Relaxed structures from a DFT study of interstitial H in amorphous In-W-Zn oxide (In:W:Zn = 3:1:2)

They can include metastable forms and reference structures, such as a clean host or a free molecule. Learned potentials proposed many of the starting structures, and made any amorphous part.

A periodic cell (HIn30O95W10Zn20, charge +1), relaxed in HSE06:
156
Lattice="12.5605 0 0 0 12.5605 0 0 0 12.5605" pbc="T T T"
Zn 4.642 4.892 0.005
O 11.368 7.397 0.142
In 4.583 10.919 0.219
In 1.49 4.641 0.443
O 4.795 1.095 0.573
O 6.512 11.826 0.638
Zn 2.717 8.169 0.655
O 0.984 9.284 0.662
In 10.783 4.692 0.849
O 12.153 0.335 0.941
O 6.434 4.389 0.861
In 8.003 2.932 1.022
O 9.82 11.806 1.221
W 11.812 8.668 1.313
O 3.442 4.291 1.449
Zn 5.712 7.852 1.412
O 2.044 6.568 1.507
O 4.178 9.162 1.48
In 3.225 2.141 1.596
O 7.469 6.979 1.646
In 1.332 11.443 1.641
O 10.144 2.877 1.847
O 7.584 1.161 2.013
H 1.25 6.893 1.99
O 10.159 8.96 2.026
W 5.957 0.304 2.093
O 0.275 4.155 2.084
Zn 11.124 1.288 2.441
O 9.975 5.7 2.442
O 2.144 0.581 2.473
O 12.45 7.56 2.543
O 12.177 10.45 2.502
O 4.74 11.495 2.454
O 5.057 6.6 2.781
O 4.979 1.742 2.874
In 6.573 5.163 2.867
In 3.299 5.657 3.126
In 8.918 7.529 3.067
O 7.771 3.503 3.157
O 2.297 10.435 3.237
In 10.103 10.859 3.212
O 5.905 9.212 3.484
W 4.03 9.784 3.571
O 12.479 2.075 3.719
O 2.436 2.978 3.656
In 9.735 4.045 3.673
O 10.072 0.334 3.823
W 0.639 3.724 3.831
O 6.76 12.348 3.827
O 1.494 5.479 4.054
O 3.499 8.227 4.142
O 8.7 9.546 4.122
In 8.204 1.326 4.343
O 4.775 4.648 4.413
O 7.497 6.392 4.355
Zn 7.041 10.496 4.45
In 1.864 0.921 4.489
O 11.668 4.561 4.481
In 12.231 6.661 4.513
Zn 5.795 7.511 4.482
In 4.502 2.664 4.633
In 0.545 10.292 4.616
O 10.224 7.186 4.797
O 4.368 10.715 5.042
O 0.651 8.345 5.088
O 11.039 10.569 5.149
O 0.422 12.289 5.154
O 9.446 2.787 5.269
O 6.415 2.333 5.543
O 3.588 1.172 5.679
Zn 11.057 12.557 5.736
O 1.122 3.414 5.815
Zn 8.646 6.239 5.883
In 9.959 8.995 5.975
O 8.645 0.074 6.176
Zn 4.841 5.373 6.226
Zn 4.723 12.156 6.237
O 5.317 7.269 6.368
O 1.977 10.381 6.542
O 6.926 10.503 6.499
O 2.86 5.399 6.747
O 0.2 5.923 6.654
O 8.418 7.896 6.828
Zn 0.803 7.994 6.922
In 10.072 3.119 7.226
W 1.38 4.541 7.236
O 6.297 0.387 7.289
O 9.417 5.197 7.311
W 6.424 2.232 7.381
O 5.822 4.16 7.354
O 11.397 8.175 7.37
O 10.95 1.073 7.496
O 9.584 10.587 7.522
W 8.131 11.565 7.512
Zn 3.815 7.64 7.581
In 6.662 8.571 7.564
Zn 11.079 6.271 7.713
O 1.502 0.516 7.802
O 12.049 3.625 7.833
O 3.801 11.965 7.942
O 8.021 2.531 7.972
W 1.781 11.294 8.018
Zn 0.1 1.765 8.249
O 2.385 3.202 8.199
O 2.099 7.938 8.218
Zn 3.339 1.378 8.299
O 0.123 10.863 8.506
O 4.885 9.001 8.585
O 5.201 2.222 8.764
Zn 11.631 9.321 8.869
Zn 8.615 6.004 9.038
O 7.387 10.129 9.009
O 0.988 5.168 9.075
O 8.355 12.552 9.069
O 4.263 6.358 9.247
Zn 10.082 0.924 9.288
In 5.476 4.713 9.355
O 7.329 7.613 9.394
In 4.84 10.889 9.435
O 10.041 2.877 9.607
O 10.581 5.951 9.643
O 2.54 10.705 9.624
O 9.974 8.907 9.853
In 11.745 4.089 9.984
In 1.878 6.87 9.971
O 0.468 2.308 10.158
O 7.385 4.928 10.165
O 3.118 1.364 10.319
In 2.404 3.431 10.333
O 0.202 8.354 10.264
W 8.295 9.039 10.385
In 4.852 7.894 10.548
O 5.717 12.383 10.536
Zn 8.478 3.332 10.621
Zn 11.186 7.331 10.807
O 4.607 3.704 10.963
In 5.12 1.688 11.105
O 10.056 0.137 11.177
O 5.308 9.787 11.224
In 1.342 9.929 11.171
O 2.448 5.29 11.314
O 2.824 8.264 11.285
O 0.15 11.757 11.309
In 7.663 12.406 11.269
In 1.424 0.812 11.444
O 8.306 10.473 11.451
O 7.437 1.929 11.611
O 8.333 7.783 11.667
O 12.176 4.711 11.952
O 5.448 6.713 12.188
O 8.994 4.404 12.319
In 7.493 5.952 12.297
O 11.194 10.049 12.382
O 1.953 2.538 12.522
O 2.565 11.489 12.468
W 11.006 11.83 12.455

A periodic cell (HIn30O95W10Zn20, charge -1), relaxed in r2SCAN:
156
Lattice="12.5605 0 0 0 12.5605 0 0 0 12.5605" pbc="T T T"
In 4.586 11.223 0.083
Zn 4.775 4.994 0.157
O 11.495 7.32 0.242
O 4.759 1.014 0.529
In 1.576 4.787 0.477
Zn 2.698 8.117 0.617
O 1.014 9.358 0.718
O 6.595 11.821 0.69
In 10.867 4.736 0.862
O 12.082 0.314 1.009
O 6.569 4.473 0.996
In 8.103 2.98 1.064
O 9.739 11.722 1.234
O 2.128 6.568 1.427
O 7.639 7.33 1.435
W 11.875 8.644 1.399
O 4.134 9.236 1.375
O 3.546 4.292 1.506
Zn 5.803 7.913 1.461
In 3.295 2.173 1.592
In 1.313 11.421 1.613
O 10.195 2.901 1.857
O 7.624 1.186 1.985
O 0.318 4.17 2.078
O 10.186 8.957 2.061
W 6.033 0.286 2.188
O 2.054 0.633 2.303
O 9.968 5.706 2.438
O 4.684 11.505 2.38
Zn 11.098 1.299 2.517
O 12.182 10.479 2.57
O 12.465 7.616 2.68
O 5.192 6.504 2.771
O 5.064 1.762 2.899
In 3.257 5.906 3.044
In 6.417 4.86 3.124
In 8.898 7.51 3.057
In 10.002 10.808 3.232
O 7.851 3.398 3.282
O 5.919 9.068 3.268
W 3.991 9.723 3.317
O 2.311 10.565 3.359
O 2.441 2.948 3.649
O 12.45 2.106 3.745
In 9.811 4.069 3.711
O 10.018 0.29 3.822
W 0.727 3.77 3.822
O 3.394 8.129 3.799
O 6.82 12.209 3.769
O 1.551 5.484 4.108
O 8.603 9.457 4.178
In 1.625 0.86 4.301
O 7.506 6.309 4.347
In 8.218 1.363 4.413
Zn 5.825 7.485 4.447
O 11.72 4.599 4.487
Zn 6.873 10.362 4.485
O 4.799 4.513 4.555
In 12.245 6.681 4.572
In 0.464 10.294 4.645
In 4.462 2.466 4.839
O 10.187 7.163 4.838
O 4.662 10.415 4.884
O 0.72 8.37 5.148
O 10.942 10.507 5.148
O 9.661 2.708 5.231
O 3.399 0.763 5.273
O 0.303 12.262 5.281
O 6.5 2.008 5.524
O 1.181 3.44 5.844
Zn 10.942 12.503 5.795
Zn 8.637 6.207 5.898
In 9.85 8.946 6.026
Zn 4.005 11.702 6.053
O 8.653 0.085 6.231
Zn 4.826 5.326 6.324
O 5.249 7.302 6.295
O 7.048 10.432 6.495
O 2.197 10.531 6.465
O 0.212 5.968 6.613
O 2.885 5.487 6.818
O 4.606 2.542 7.016
Zn 0.76 8.005 6.978
O 8.375 7.759 7.059
In 10.088 3.069 7.217
W 1.392 4.571 7.268
O 9.503 5.171 7.27
W 6.391 1.954 7.442
O 11.355 8.154 7.367
H 5.907 4.899 7.534
O 9.665 10.566 7.519
O 10.952 1.031 7.566
O 8.015 2.655 7.61
Zn 3.753 7.639 7.582
In 6.577 8.569 7.573
W 8.186 11.523 7.577
O 6.372 0.195 7.699
Zn 11.154 6.246 7.729
O 1.52 0.585 7.849
O 12.06 3.615 7.842
O 3.825 12.058 7.923
W 1.728 11.344 7.99
Zn 3.365 1.494 8.187
Zn 0.079 1.765 8.284
O 2.323 3.305 8.31
O 2.057 8.086 8.261
O 0.049 10.819 8.252
O 4.793 9.116 8.457
Zn 11.588 9.312 8.866
O 0.864 5.307 9.024
Zn 8.785 5.73 9.028
O 7.356 10.208 8.991
O 5.9 2.611 9.145
O 8.468 12.5 9.162
O 4.222 6.438 9.27
In 4.999 11.013 9.317
Zn 10.104 0.946 9.365
In 5.507 4.79 9.414
O 9.998 2.908 9.603
O 10.644 5.956 9.64
O 2.413 10.826 9.601
O 6.939 7.829 9.729
O 9.85 9.277 9.682
In 11.78 4.089 10.002
In 1.794 6.935 9.979
O 3.265 1.444 10.218
O 0.474 2.277 10.173
O 7.452 5.035 10.194
O 0.039 8.39 10.313
In 2.478 3.452 10.441
W 8.258 9.026 10.386
In 4.827 7.983 10.565
O 5.762 12.431 10.636
Zn 8.448 3.344 10.658
Zn 10.983 7.348 10.944
In 5.259 1.82 11.133
O 4.637 3.842 11.109
O 5.103 9.933 11.144
O 2.399 5.358 11.243
In 1.265 9.962 11.175
O 9.963 0.135 11.261
O 2.74 8.343 11.254
O 0.077 11.813 11.264
In 1.525 0.801 11.394
O 8.904 7.553 11.362
In 7.718 12.377 11.39
O 8.075 10.278 11.627
O 7.496 1.964 11.703
O 12.242 4.688 11.952
O 5.519 6.788 12.22
O 9.07 4.435 12.309
In 7.625 6.063 12.33
O 11.212 10.028 12.412
O 2.488 11.581 12.386
O 2.026 2.584 12.475
W 10.982 11.811 12.505

A periodic cell (HIn30O95W10Zn20, charge -1), relaxed in HSE06:
156
Lattice="12.5605 0 0 0 12.5605 0 0 0 12.5605" pbc="T T T"
In 4.577 11.184 0.111
Zn 4.794 4.965 0.166
O 11.5 7.359 0.23
O 4.763 1.032 0.536
In 1.571 4.772 0.453
Zn 2.684 8.13 0.608
O 1.009 9.37 0.707
O 6.567 11.813 0.674
In 10.851 4.715 0.861
O 12.074 0.317 1.017
O 6.575 4.48 1.034
In 8.092 2.99 1.069
O 9.751 11.723 1.244
O 2.13 6.553 1.381
W 11.876 8.657 1.396
O 4.143 9.216 1.38
O 3.53 4.28 1.495
O 7.641 7.331 1.453
Zn 5.801 7.892 1.494
In 3.289 2.167 1.591
In 1.318 11.428 1.607
O 7.576 1.192 1.91
O 10.187 2.899 1.852
O 0.346 4.152 2.07
O 10.198 8.959 2.065
W 6.028 0.29 2.171
O 2.047 0.638 2.304
O 9.956 5.689 2.427
O 4.69 11.486 2.361
Zn 11.097 1.301 2.528
O 12.19 10.48 2.555
O 12.465 7.623 2.66
O 5.179 6.473 2.803
O 5.042 1.727 2.909
In 3.236 5.917 2.997
In 8.91 7.508 3.055
In 6.428 4.843 3.158
In 10.003 10.813 3.233
O 7.858 3.369 3.285
O 5.911 9.061 3.297
W 3.995 9.726 3.316
O 2.319 10.555 3.33
O 2.433 2.952 3.658
In 9.818 4.056 3.696
O 6.834 12.226 3.735
O 9.998 0.295 3.826
O 12.452 2.125 3.756
W 0.735 3.776 3.809
O 3.393 8.143 3.784
O 1.562 5.484 4.085
O 8.615 9.468 4.162
In 1.63 0.876 4.292
O 7.521 6.297 4.338
O 11.727 4.616 4.442
In 8.227 1.366 4.458
Zn 5.83 7.467 4.46
Zn 6.885 10.376 4.476
O 4.852 4.463 4.587
In 12.249 6.687 4.555
In 0.461 10.293 4.615
O 10.196 7.175 4.82
In 4.493 2.438 4.855
O 4.638 10.427 4.873
O 0.704 8.381 5.129
O 10.948 10.511 5.135
O 9.659 2.735 5.238
O 0.312 12.256 5.228
O 3.381 0.78 5.289
O 6.509 1.986 5.549
O 1.155 3.473 5.839
Zn 10.966 12.503 5.798
Zn 8.647 6.231 5.903
In 9.865 8.953 6.008
Zn 3.98 11.708 6.056
O 8.646 0.084 6.251
Zn 4.821 5.317 6.332
O 5.265 7.288 6.313
O 2.183 10.536 6.485
O 7.046 10.453 6.497
O 0.208 5.971 6.586
O 2.874 5.466 6.825
O 4.625 2.518 7.035
O 8.367 7.803 7.01
Zn 0.766 8 6.957
In 10.091 3.079 7.216
W 1.377 4.583 7.264
O 9.504 5.179 7.277
O 11.359 8.159 7.356
W 6.402 1.951 7.469
O 9.663 10.567 7.51
O 10.958 1.053 7.565
O 8.019 2.654 7.611
H 5.9 4.874 7.57
Zn 3.78 7.646 7.611
In 6.587 8.591 7.57
W 8.194 11.518 7.584
O 6.388 0.203 7.723
Zn 11.166 6.251 7.738
O 1.517 0.577 7.846
O 12.048 3.631 7.847
O 3.819 12.042 7.938
W 1.731 11.348 8.003
Zn 3.357 1.488 8.185
O 2.062 8.062 8.244
Zn 0.09 1.786 8.282
O 2.288 3.311 8.306
O 0.058 10.837 8.257
O 4.816 9.131 8.458
Zn 11.584 9.323 8.849
O 0.836 5.34 8.992
O 7.374 10.207 8.982
Zn 8.812 5.671 9.052
O 5.918 2.607 9.157
O 8.484 12.485 9.163
O 4.248 6.444 9.295
In 4.995 11.011 9.329
Zn 10.095 0.965 9.363
In 5.517 4.793 9.435
O 10.001 2.926 9.616
O 2.396 10.826 9.61
O 10.653 5.958 9.655
O 6.937 7.854 9.732
O 9.844 9.235 9.679
In 11.79 4.095 10.005
In 1.792 6.939 9.965
O 3.259 1.442 10.218
O 0.476 2.284 10.179
O 7.451 5.034 10.207
O 0.048 8.409 10.298
In 2.479 3.431 10.432
W 8.257 9.022 10.387
In 4.832 7.982 10.584
O 5.77 12.436 10.617
Zn 8.442 3.336 10.677
Zn 10.982 7.378 10.932
In 5.252 1.807 11.136
O 4.635 3.829 11.104
O 5.078 9.934 11.144
O 2.349 5.328 11.202
O 2.735 8.333 11.241
In 1.26 9.961 11.176
O 9.963 0.128 11.281
O 0.088 11.822 11.295
In 1.527 0.801 11.397
O 8.872 7.567 11.381
In 7.704 12.38 11.395
O 8.071 10.287 11.602
O 7.49 1.958 11.705
O 12.221 4.67 11.966
O 5.528 6.775 12.226
O 9.049 4.44 12.329
In 7.624 6.072 12.357
O 11.211 10.046 12.42
O 2.498 11.583 12.397
O 2.032 2.569 12.469
W 10.981 11.819 12.519

A periodic cell (HIn30O95W10Zn20, charge -1), relaxed in r2SCAN:
156
Lattice="12.5605 0 0 0 12.5605 0 0 0 12.5605" pbc="T T T"
Zn 4.736 4.903 0.092
In 4.618 10.904 0.134
O 11.462 7.269 0.209
In 1.561 4.806 0.486
O 4.846 1.133 0.601
Zn 2.719 8.119 0.638
O 0.997 9.3 0.669
O 6.516 11.771 0.685
In 10.851 4.688 0.835
O 6.531 4.427 0.941
O 12.036 0.293 0.961
In 8.065 2.923 1.019
O 9.705 11.698 1.184
Zn 5.733 7.89 1.379
W 11.857 8.597 1.361
O 4.176 9.176 1.442
O 3.518 4.295 1.501
O 2.118 6.577 1.454
O 7.557 7.272 1.454
In 1.311 11.359 1.549
In 3.253 2.19 1.578
O 10.174 2.867 1.837
O 7.566 1.152 1.996
O 10.163 8.922 2.006
W 5.939 0.295 2.128
O 0.322 4.126 2.08
O 2.01 0.616 2.194
O 9.959 5.681 2.405
O 4.67 11.487 2.444
Zn 11.114 1.27 2.471
O 12.162 10.43 2.509
O 12.428 7.565 2.646
O 5.168 6.59 2.76
O 4.94 1.713 2.96
In 6.419 4.927 3.028
In 8.897 7.496 3.025
In 3.254 5.918 3.064
O 7.818 3.416 3.193
In 10.052 10.803 3.182
O 2.271 10.543 3.287
O 5.881 9.21 3.483
W 4.014 9.823 3.547
O 12.478 2.05 3.705
O 2.445 2.862 3.69
In 9.768 4.048 3.677
O 10.012 0.288 3.776
W 0.691 3.714 3.835
O 6.731 12.309 3.834
O 3.445 8.209 4.005
O 1.539 5.428 4.093
O 8.646 9.476 4.121
In 1.725 0.737 4.233
In 8.181 1.36 4.343
O 7.498 6.305 4.305
O 4.711 4.6 4.396
Zn 5.832 7.494 4.448
O 11.692 4.531 4.484
Zn 7.018 10.472 4.455
In 12.232 6.623 4.551
In 0.479 10.255 4.62
In 4.376 2.589 4.752
O 10.188 7.131 4.801
H 3.331 0.482 4.944
O 0.678 8.311 5.111
O 10.964 10.5 5.128
O 4.388 10.703 5.061
O 0.272 12.259 5.133
O 9.579 2.724 5.231
O 6.514 2.293 5.436
Zn 10.932 12.508 5.728
O 1.164 3.408 5.846
Zn 8.632 6.165 5.858
In 9.887 8.942 5.988
O 8.67 0.044 6.139
Zn 4.806 5.33 6.212
Zn 4.713 12.21 6.245
O 5.266 7.239 6.3
O 1.943 10.376 6.482
O 6.905 10.442 6.469
O 4.347 1.75 6.632
O 0.16 5.922 6.639
O 2.831 5.481 6.755
O 8.366 7.792 6.877
Zn 0.784 7.98 6.944
In 10.065 3.075 7.219
W 6.358 2.187 7.309
O 5.809 4.13 7.305
W 1.373 4.543 7.266
O 9.413 5.167 7.304
O 6.345 0.289 7.352
O 11.367 8.158 7.367
O 10.931 0.997 7.52
In 6.586 8.516 7.541
O 9.529 10.554 7.468
W 8.074 11.559 7.489
Zn 3.743 7.502 7.584
O 1.534 0.543 7.73
O 8.046 2.455 7.73
Zn 11.074 6.249 7.733
O 12.055 3.561 7.827
O 3.793 11.874 7.905
W 1.797 11.306 7.968
Zn 3.339 1.448 8.272
Zn 0.068 1.69 8.253
O 2.406 3.316 8.292
O 2.05 7.959 8.267
O 4.804 8.935 8.527
O 0.131 10.863 8.492
Zn 11.656 9.306 8.857
O 5.556 2.317 9.023
Zn 8.594 5.974 9.043
O 7.328 10.105 8.988
O 0.85 5.226 9.053
O 8.327 12.492 9.097
O 4.304 6.26 9.17
Zn 10.039 0.872 9.285
In 5.487 4.58 9.367
In 4.823 10.819 9.421
O 7.216 7.593 9.463
O 10.014 2.828 9.597
O 10.55 5.94 9.635
O 2.517 10.712 9.611
O 9.894 9.223 9.665
In 11.737 4.051 9.981
In 1.705 6.891 10.015
O 0.468 2.24 10.138
O 3.174 1.353 10.248
O 7.401 4.893 10.168
O 0.042 8.333 10.324
W 8.286 9.011 10.318
In 2.426 3.423 10.43
In 4.816 7.787 10.5
Zn 8.465 3.299 10.616
O 5.646 12.263 10.678
Zn 10.951 7.308 10.923
In 5.183 1.684 11.101
O 4.597 3.711 11.088
In 1.306 9.916 11.139
O 9.97 0.04 11.158
O 2.777 8.268 11.248
O 5.29 9.674 11.181
O 2.428 5.339 11.254
O 0.13 11.746 11.33
In 7.661 12.316 11.317
In 1.479 0.779 11.435
O 8.816 7.561 11.399
O 7.468 1.881 11.633
O 8.139 10.288 11.558
O 12.237 4.662 11.93
O 5.513 6.686 12.168
O 9.05 4.384 12.29
In 7.598 6.006 12.31
O 11.181 9.981 12.368
O 2.588 11.48 12.384
O 1.993 2.578 12.464
W 10.95 11.76 12.459

A periodic cell (HIn30O95W10Zn20, charge -1), relaxed in HSE06:
156
Lattice="12.5605 0 0 0 12.5605 0 0 0 12.5605" pbc="T T T"
Zn 4.71 4.859 0.11
O 11.391 7.352 0.116
In 4.627 10.847 0.177
In 1.536 4.781 0.466
O 4.85 1.154 0.604
O 0.973 9.299 0.644
Zn 2.66 8.094 0.658
O 6.494 11.764 0.668
In 10.821 4.658 0.832
O 12.052 0.303 0.981
In 8.045 2.91 1.044
O 6.487 4.381 0.989
O 9.712 11.746 1.171
W 11.813 8.621 1.311
O 2.124 6.52 1.448
Zn 5.704 7.818 1.44
O 3.479 4.247 1.49
O 4.161 9.12 1.452
In 1.309 11.365 1.524
In 3.24 2.158 1.576
O 7.513 7.166 1.554
O 10.16 2.856 1.833
O 7.529 1.135 1.957
O 10.138 8.932 1.97
W 5.932 0.279 2.128
O 0.335 4.075 2.068
O 2.025 0.592 2.228
O 9.97 5.663 2.399
O 4.684 11.444 2.41
Zn 11.102 1.273 2.488
O 12.141 10.43 2.473
O 12.383 7.559 2.561
O 5.13 6.526 2.822
O 4.909 1.647 2.971
In 8.911 7.479 3.028
In 6.413 4.884 3.074
In 3.24 5.82 3.056
O 7.822 3.377 3.204
O 2.251 10.497 3.224
In 10.05 10.825 3.159
O 5.853 9.168 3.512
W 3.98 9.768 3.508
O 12.467 2.043 3.739
O 2.426 2.883 3.682
In 9.765 4.033 3.663
O 9.99 0.295 3.794
W 0.683 3.695 3.818
O 6.746 12.288 3.8
O 3.403 8.193 3.99
O 1.517 5.421 4.077
O 8.668 9.502 4.061
In 1.749 0.754 4.249
O 7.513 6.249 4.3
In 8.169 1.36 4.397
O 4.723 4.509 4.425
O 11.69 4.537 4.435
Zn 7.035 10.439 4.409
In 12.238 6.622 4.485
Zn 5.862 7.449 4.474
In 0.47 10.251 4.56
In 4.378 2.494 4.787
O 10.21 7.148 4.764
O 4.303 10.666 5.006
H 3.311 0.687 5.084
O 0.626 8.327 5.075
O 10.967 10.529 5.112
O 0.311 12.236 5.093
O 9.581 2.74 5.231
O 6.493 2.216 5.46
Zn 10.977 12.531 5.715
O 1.127 3.427 5.839
Zn 8.633 6.195 5.865
In 9.925 8.955 5.936
O 8.637 0.012 6.183
Zn 4.838 5.265 6.233
O 5.273 7.209 6.317
Zn 5.057 11.708 6.417
O 1.938 10.364 6.5
O 6.787 10.536 6.466
O 0.155 5.939 6.586
O 8.278 7.927 6.615
O 4.386 2.082 6.796
O 2.838 5.427 6.774
Zn 0.777 7.97 6.907
In 10.052 3.107 7.211
W 1.345 4.562 7.243
O 9.421 5.221 7.316
W 6.339 2.214 7.353
O 5.952 4.224 7.383
O 11.359 8.178 7.364
O 6.348 0.322 7.454
O 10.957 1.026 7.503
In 6.59 8.541 7.516
O 9.489 10.511 7.509
Zn 3.792 7.494 7.595
W 8.085 11.57 7.558
O 1.556 0.525 7.714
O 8.053 2.486 7.656
Zn 11.106 6.253 7.744
O 12.017 3.599 7.822
O 3.834 11.85 7.886
W 1.824 11.296 7.965
Zn 3.329 1.413 8.228
Zn 0.105 1.739 8.214
O 2.082 7.942 8.202
O 2.272 3.316 8.306
O 0.161 10.894 8.498
O 4.839 8.931 8.569
Zn 11.623 9.37 8.821
O 0.784 5.309 9
O 7.285 10.146 8.97
O 5.706 2.37 9.117
Zn 8.612 5.95 9.056
O 8.391 12.526 9.095
O 4.315 6.279 9.232
Zn 10.096 0.934 9.291
O 7.407 7.608 9.271
In 5.527 4.614 9.406
In 4.846 10.81 9.465
O 10 2.882 9.598
O 2.549 10.71 9.601
O 10.552 5.951 9.666
O 9.956 8.953 9.801
In 11.743 4.072 9.975
In 1.762 6.902 9.954
O 0.447 2.25 10.13
O 3.171 1.361 10.207
O 7.403 4.946 10.25
O 0.151 8.4 10.241
W 8.274 9.015 10.328
In 2.426 3.416 10.414
Zn 8.46 3.322 10.646
In 4.782 7.793 10.567
O 5.646 12.289 10.66
Zn 11.13 7.371 10.792
In 5.154 1.69 11.107
O 4.565 3.717 11.076
In 1.347 9.936 11.142
O 10.066 0.127 11.164
O 2.345 5.318 11.216
O 5.358 9.657 11.211
O 2.784 8.259 11.259
In 7.632 12.381 11.342
In 1.473 0.798 11.393
O 8.271 10.452 11.397
O 0.18 11.761 11.364
O 8.362 7.747 11.575
O 7.475 1.899 11.658
O 12.204 4.646 11.946
O 5.458 6.657 12.21
O 9.005 4.389 12.341
O 2.004 2.545 12.443
In 7.523 5.957 12.385
O 11.184 10.037 12.351
O 2.625 11.441 12.394
W 10.963 11.808 12.466
